DFT results

1. a perfect crystal of bcc Mo, pulled normal to (321) at 0 K with the lateral lattice held and no shear, in its smallest cell, which allows no slip, tension positive: DFT (PBEsol) normal traction at 18% strain 40.5 GPa, normal traction at 21% strain 42.6 GPa, normal traction at 24% strain 44.0 GPa, normal traction at 27% strain 44.9 GPa, normal traction at 30% strain 45.4 GPa, normal traction at 33% strain 45.6 GPa